Calculated properties

HSE06 hybrid DFT predicts that the (010) surface of CoCu2Al4 [Cm] (4.1 Å film) (remark: doubtful) has an E_vac − EF of 4.26 eV. MS1 gives VRh₈ [I4/mmm] a density of states within about 0.2 eV of the Fermi energy of 0.969 states/eV per atom.